First-principles data

Formula, Space group, System, experimental value, Method, Calculated smallest direct gap [eV]
Ag3K3P2, R-3m, on the lattice of K3Ag3As2, -, HSE06, 1.858
hexagonal La2O3, P-3m1, -1% uniaxial strain along [1-100], "La2O3 (C-form, Ia-3): optical gap 5.6 eV (film, onset of strong absorption, UV absorption edge)", vdW-DF-cx, 3.941
IrPbNaH6, F-43m, -, -, TASK, 3.106
MgBaPF, P4/nmm, -, -, HSE06, 2.480